| Formula | Symmetry | Case | Functional | Result |
|---|---|---|---|---|
| chalcopyrite LiInTe2 | I-42d | interstitial H | the study of a defect (r2SCAN+rVV10, against HSE06's band edges) | defect formation energy for a midgap Fermi level, minimized over the allowed atomic chemical potentials 1.92 eV |
| Sb₂O₃ | No. 62 | nickel interstitial defect | the study of a defect (r2SCAN+rVV10, against HSE06's band edges) | defect formation energy for a midgap Fermi level, minimized over the allowed atomic chemical potentials 1.62 eV; E_f(Ni_i) at EF = E_VBM + Eg/2 with μ_Ni at its elemental value 1.22 eV |